Computed values

## DyIr6B4 [P6/mmm]
DFT (r2SCAN) results
energy of formation: -0.54 eV per atom

## K4Hf5O12 [P-3m1]
DFT (r2SCAN) results
density: 6.85 g/cm³
energy above competing phases: -21 meV/atom
cohesive energy: 6.54 eV/atom

## AgMg2GaSe4 [Pmn21]
r2SCAN+rVV10 results
volume: 25.3 Å³ per atom

## Al2Ge2O7 [C2/c]
HSE06 with spin-orbit coupling where it matters, over all directions results
mean electron mass: 0.41 electron masses

## Mg2PN3 [Cmc21]
a photodiode's simulation (drift-diffusion, with HSE06's gap and AMSET on r2SCAN's bands) results
photodiode bandwidth: 6.50 GHz
bandwidth-efficiency product: 1.12 GHz
saturation current density: 1707.5 A/cm²
quantum efficiency at 213 nm: 17 %

## Sr2Zr7O16 [R-3]
DFT (r2SCAN) results
lattice thermal conductivity in its best direction at 300 K by the Boltzmann equation in r2SCAN: 6.72 W/(m K)

## K2GeSe4 [P21/c]
r2SCAN+rVV10 results
shear modulus: 8 GPa
Young's modulus: 20 GPa

## NiRh2S4 [Fd-3m]
DFT (r2SCAN) results
calculated band gap: 0.00 eV

## BaCu2O4 [Cmmm]
r2SCAN+U results
bulk modulus: 69 GPa

## Sc4Ga2O [I4/mmm]
DFT (r2SCAN) results
phonon-limited resistivity at 300 K along the best direction in r2SCAN, with any correction for spin-orbit coupling: 53.84 μΩ cm

## InSiS3 [P-31m]
Boltzmann equation in r2SCAN+rVV10 results
share of the lattice thermal conductivity that is tunnelling between modes at 300 K by the Boltzmann equation in r2SCAN: 2.67 %
ratio of the best direction's lattice thermal conductivity to the worst's at 300 K by the Boltzmann equation in r2SCAN: 3.24
lattice thermal conductivity in its worst direction at 300 K by the Boltzmann equation in r2SCAN: 2.13 W/(m K)
mean width of the phonons, as a share of their frequency, at 300 K by the Boltzmann equation in r2SCAN: 1.87 %
mean lattice thermal conductivity in r2SCAN with dispersion forces at 300 K: 5.3 W/(m K)

## GaN
DFT (r2SCAN) results
lattice thermal conductivity along a at 300 K by the Boltzmann equation in r2SCAN: 229.96 W/(m K)
lattice thermal conductivity along b at 300 K by the Boltzmann equation in r2SCAN: 229.96 W/(m K)
lattice thermal conductivity along c at 300 K by the Boltzmann equation in r2SCAN: 231.70 W/(m K)
free path beyond which half of the heat is carried at 300 K by the Boltzmann equation in r2SCAN: 357.5 nm
mean lattice thermal conductivity with one isotope of each element at 300 K by the Boltzmann equation in r2SCAN: 314.72 W/(m K)
share of the heat-carrying phonons' scattering that is by four-phonon collisions at 300 K by the Boltzmann equation in r2SCAN: 6.0 %
experiment: thermal conductivity 2 W/(cm K) (single crystal, 1e+18 carriers per cm³, in the basal plane, 298 K, n-type, laser flash), thermal conductivity 200 W/(m K) (along c)

## SiTeS [Ima2], (011) facet
r2SCAN+rVV10 results
surface energy: 0.12 J/m²

## Cd2SiS4 [I-42m], temperature: 300, mass of: S, mass: 79.8
Boltzmann equation in r2SCAN, with S's mass set to 79.8 results
mean lattice thermal conductivity at 300 K by the Boltzmann equation in r2SCAN, with one element's mass changed: 3.16 W/(m K)
lattice thermal conductivity in its best direction at 300 K by the Boltzmann equation in r2SCAN, with one element's mass changed: 4.14 W/(m K)
lattice thermal conductivity in its worst direction at 300 K by the Boltzmann equation in r2SCAN, with one element's mass changed: 2.67 W/(m K)
ratio of the best direction's lattice thermal conductivity to the worst's at 300 K by the Boltzmann equation in r2SCAN, with one element's mass changed: 1.55
mean lattice thermal conductivity with one isotope of each element at 300 K by the Boltzmann equation in r2SCAN, with one element's mass changed: 3.18 W/(m K)
mean width of the phonons, as a share of their frequency, at 300 K by the Boltzmann equation in r2SCAN, with one element's mass changed: 2.32 %

## La3GaO6 [Cmc21]
r2SCANh results
calculated band gap: 5.31 eV

## WS2 [P63/mmc]
a fit to the RPA's screening (on r2SCAN's bands) results
inverse range of the screening: 1.42 Å⁻¹

## La3ZnO [Cmcm], (130) surface
DFT (r2SCAN) results
work function: 2.67 eV

## MgAgGa [Immm]
DFT (r2SCAN) results
density: 6.19 g/cm³
energy above competing phases: 32 meV/atom
cohesive energy: 2.60 eV/atom
states at Fermi level: 0.25 per eV per atom

## BaY2Te4 [Pnma]
DFT (r2SCAN) results
net moment: 0.00 μB per atom

## BaPdSi [P213]
DFT (r2SCAN) results
bulk modulus: 68 GPa

## HoTi6Sn4 [R-3m]
r2SCAN+rVV10, with independent particles results
film's extinction coefficient k at 365 nm: 2.18
film's refractive index n at 365 nm: 2.72

## Pb2OF2 [P42/nmc]
hybrid DFT (HSE06) results
calculated band gap: 3.84 eV

## kermesite (Sb2OS2)
r2SCAN+rVV10 results
lattice thermal conductivity in its best direction at 300 K by the Boltzmann equation in r2SCAN: 4.31 W/(m K)

## Hf7TiO16 [P1]
Miller's rule for second-harmonic generation (r2SCAN's χ⁽²⁾, scaled to HSE06's gap) results
phase-matched effective d at 1064 nm in the best direction: 1.93 pm/V